Simulation summary

According to r²SCAN, Ga$_{2}$Pt$_{2}$Sc in P2$_{1}$/m has an imaginary part of the interband dielectric function at 3 eV of 13 and an imaginary part of the interband dielectric function at 5 eV of 9.9.

According to r²SCAN, CaYPd4Ge2 in P-6m2 has an E$_{f}$ of -0.78 eV/atom.

At the r²SCAN level, NiMg$_{2}$ in I4/mmm shows an absolute value of eQV_zz/h at the nickel nucleus of 5.26 MHz and a highest nuclear quadrupole resonance frequency of nickel of 2.63 MHz.

At the r²SCAN level, ErHP$_{4}$O$_{12}$ in P2$_{1}$/c shows an average Er Bader charge of 2.37 e, an average H Bader charge of 0.67 e, an average P Bader charge of 3.89 e and an average O Bader charge of -1.55 e.

At the HSE06 level, Cr$_{5}$Sr$_{5}$O$_{14}$ in R$\bar{3}$m shows a largest sphere-integrated Cr moment magnitude of 2.34 μB.

At the r²SCAN level, IrEuGe$_{2}$ in Cmcm shows a d ln μ/d ln V of the magnetic moment μ of 0.05 and a bulk modulus of 97.7 GPa.

According to r²SCAN+rVV10, 2H-niobium ditelluride has a L* of 69, an a* of -4, a CIELAB b* (+ yellow, − blue) of 6 and a C* of 7.

At the r²SCAN+U level, WFeMg$_{2}$O$_{6}$ in P2$_{1}$/c shows a spacing between the uppermost valence band and the next one of like spin of 0.00 eV.

At the r²SCAN level, Ir$_{4}$WTi$_{5}$ in P4/mmm shows an absorption cross section per unit volume of a small sphere in water from 400 to 700 nm of 11 μm²/μm³ and an absorption cross section per unit volume of a small sphere in water from 700 to 1350 nm of 4.7 μm²/μm³.

At the r²SCAN level, Pd$_{3}$V$_{2}$ in I4/mmm shows a stiffness coefficient c$_{11}$ of 286 GPa, a stiffness coefficient c$_{12}$ of 45.1 GPa, a stiffness coefficient c$_{13}$ of 127 GPa, a stiffness coefficient c$_{33}$ of 252 GPa, a stiffness coefficient c$_{44}$ of 95.7 GPa and a stiffness coefficient c$_{66}$ of 27.5 GPa.

At the r²SCAN level, CrMo$_{2}$Nb in F$\bar{4}$3m shows a magnetic moment of 0.15 μB/atom.

At the r²SCAN level, YPdSn2 in P4/nmm shows a N(E$_{F}$) including spin-orbit coupling of 0.46 per eV per atom.